First-principles data

Crystal & Space group & Method & Result & experiment \\
\hline
rock-salt LaTe & - & r2SCAN+rVV10 & D_calc 6.56 g/cc; E_hull (compound itself excluded from the hull) -109 meV per atom; cohesive energy 5.21 eV per atom; total DOS at the Fermi energy 0.69 per eV per atom & density 6.68 g/cm³ (cubic, theoretical density) \\
monoclinic CaMgBr₄ (calcium magnesium bromide) & P2/m, #10 & r2SCAN+rVV10 & D_calc 3.63 g/cc; E_hull (compound itself excluded from the hull) 19 meV per atom; cohesive energy 3.65 eV per atom & - \\
tetragonal KTlF₂ (potassium thallium fluoride) & P4/mmm, #123 & optB86b-vdW & D_calc 5.70 g/cc; E_hull (compound itself excluded from the hull) 19 meV per atom & - \\
RbSrBr3 & Pnma & r²SCAN & D_calc 3.54 g/cc; E_hull (compound itself excluded from the hull) 9 meV per atom; cohesive energy 3.57 eV per atom & - \\
orthorhombic HfBe intermetallic & Cmcm, #63 & r²SCAN & D_calc 10.02 g/cc; E_hull (compound itself excluded from the hull) 46 meV per atom; total DOS at the Fermi energy 0.87 per eV per atom & - \\
RbNi3HgS2 & R-3m & PBEsol & D_calc 5.77 g/cc; total DOS at the Fermi energy 0.44 per eV per atom & - \\
hexagonal RaHfS₃ (radium hafnium sulfide) & P6₃/mmc, #194 & r²SCAN & D_calc 6.30 g/cc; E_hull (compound itself excluded from the hull) 31 meV per atom; cohesive energy 5.41 eV per atom & - \\
elpasolite Cs₂NaBiCl₆ & - & r2SCAN+rVV10 & D_calc 3.78 g/cc; E_hull (compound itself excluded from the hull) -12 meV per atom; cohesive energy 3.25 eV per atom & - \\
tetragonal MoAs (molybdenum arsenide) & I4₁md, #109 & r2SCAN+rVV10 & D_calc 8.83 g/cc; cohesive energy 4.79 eV per atom; total DOS at the Fermi energy 0.656 per eV per atom & - \\
rhombohedral AcAl₃S₆ (actinium aluminum sulfide) & R3, #146 & r²SCAN & D_calc 3.71 g/cc; E_hull (compound itself excluded from the hull) 26 meV per atom; cohesive energy 4.77 eV per atom & - \\
rhombohedral LuAlF₆ (lutetium aluminum fluoride) & R3̄, #148 & r²SCAN & D_calc 4.63 g/cc; E_hull (compound itself excluded from the hull) 29 meV per atom; cohesive energy 5.75 eV per atom & - \\
Cu2Te & Fm-3m & r2SCAN+rVV10 & D_calc 7.51 g/cc; cohesive energy 3.48 eV per atom & Cu2Te (hexagonal, P6/mmm): density 7.34 g/cm³; Cu2Te (phase not stated): cohesive energy 3.18 eV per atom (heats of formation) \\
Ba2TiPoO6 & R-3 & r²SCAN & D_calc 7.05 g/cc; cohesive energy 5.46 eV per atom & - \\
tetragonal Ti₂TaRe intermetallic & I4/mmm, #139 & BEEF-vdW & D_calc 11.69 g/cc; total DOS at the Fermi energy 1.40 per eV per atom & - \\
tetragonal Tl₅Se₂I & I4/mcm, #140 & r2SCAN+rVV10 & D_calc 8.54 g/cc; E_hull (compound itself excluded from the hull) -10 meV per atom; cohesive energy 2.84 eV per atom & - \\
rhombohedral Cu₂OF₃ & R3̄, #148 & r²SCAN & D_calc 5.18 g/cc; cohesive energy 3.59 eV per atom & - \\
β-HfNBr & R-3m & rev-vdW-DF2 & D_calc 8.17 g/cc; E_hull (compound itself excluded from the hull) -147 meV per atom & - \\
hexagonal KLu₂Zn₃Ge₃ (potassium lutetium zinc germanide) & P6̄m2, #187 & r²SCAN & D_calc 6.84 g/cc; E_hull (compound itself excluded from the hull) 34 meV per atom; cohesive energy 3.32 eV per atom; total DOS at the Fermi energy 0.44 per eV per atom & - \\
Y5In2As & Ama2 & r²SCAN & D_calc 5.61 g/cc; E_hull (compound itself excluded from the hull) 42 meV per atom; cohesive energy 4.32 eV per atom; total DOS at the Fermi energy 0.47 per eV per atom & - \\
monoclinic CdSO₄·H₂O & P2₁/c, #14 & r2SCAN+rVV10 & D_calc 3.97 g/cc; E_hull (compound itself excluded from the hull) -16 meV per atom; cohesive energy 4.02 eV per atom & density 3.79 g/cm³ (293 K) \\
rhombohedral Li₂MgGa₃ intermetallic & R3̄m, #166 & r²SCAN & D_calc 4.13 g/cc; cohesive energy 2.50 eV per atom; total DOS at the Fermi energy 0.219 per eV per atom & - \\
trigonal K₃BH₄ & P3m1, #156 & r2SCAN+rVV10 & D_calc 0.99 g/cc; E_hull (compound itself excluded from the hull) 37 meV per atom; cohesive energy 2.61 eV per atom; total DOS at the Fermi energy 0.22 per eV per atom & - \\
rhombohedral Sr₄Bi₂Te₃I₂ & R3̄m, #166 & optB86b-vdW & D_calc 5.43 g/cc; E_hull (compound itself excluded from the hull) 45 meV per atom & - \\
rhombohedral Be₂AlF₇ (beryllium aluminum fluoride) & R3̄, #148 & r2SCAN+rVV10 & D_calc 2.43 g/cc; E_hull (compound itself excluded from the hull) 16 meV per atom; cohesive energy 5.43 eV per atom & - \\